trigonal Te(10-10)/cubic BaF2(110) | r2SCAN+rVV10 | work of separation 0.366 J m-2 | shortest interatomic distance across the interface 3.04 angstrom | interface dipole potential step ΔV 0.959 eV
orthorhombic FeP2(101)/B3 BeTe(100) | r2SCAN+rVV10 | work of separation 1.61 J m-2 | shortest interatomic distance across the interface 2.06 angstrom | interface dipole potential step ΔV -0.276 eV
trigonal Mg4Ta2O9(0001)/monoclinic In2Ge2O7(010) | r2SCAN+rVV10 | work of separation 1.88 J m-2 | shortest interatomic distance across the interface 1.88 angstrom | interface dipole potential step ΔV -2.35 eV
P-3m1 La2O3(01-11) on P-3m1 SrZn2P2(0001), fit 2 | r2SCAN+rVV10 | work of separation 1.10 J m-2 | shortest interatomic distance across the interface 2.02 angstrom | interface dipole potential step ΔV -2.31 eV
Cmcm BaPd(111) on Cmcm HfGe2(001) | r2SCAN+rVV10 | work of separation 1.60 J m-2 | shortest interatomic distance across the interface 2.43 angstrom | V_CPD -1.71 eV
rhombohedral CuRhO2(01-12)/defect chalcopyrite ZnIn2Te4(100), lattice match 2 | r2SCAN+rVV10 | work of separation 0.622 J m-2 | shortest interatomic distance across the interface 2.53 angstrom | interface dipole potential step ΔV -0.674 eV
tetragonal TiAlN2(001) [rock salt (100)]/fcc Cu(100) | r2SCAN+rVV10 | work of separation 2.48 J m-2 | shortest interatomic distance across the interface 2.52 angstrom | V_CPD -3.04 eV
rhombohedral KLuS2(10-14)/chalcopyrite AgAlTe2(110) | r2SCAN+rVV10 | work of separation 0.448 J m-2 | shortest interatomic distance across the interface 2.27 angstrom | interface dipole potential step ΔV -1.31 eV